At the DFT-r2SCAN level, tungsten boride (W5B21) (P63/m) (remark: in the model cell's axes, which needn't be the real crystal's) shows an elastic constant C11 of 641 GPa, an elastic constant C12 of 110 GPa, an elastic constant C13 of 147 GPa, an elastic constant C33 of 558 GPa, an elastic constant C44 of 271 GPa and an elastic constant C66 of 266 GPa. At the MS2 level, SiB6 (Pm-3m) (remark: from a calculation that gave no moduli) shows an elastic constant C11 of 440 GPa, an elastic constant C12 of 18.2 GPa, an elastic constant C13 of 18.2 GPa, an elastic constant C33 of 440 GPa, an elastic constant C44 of -11.8 GPa and an elastic constant C66 of -11.8 GPa.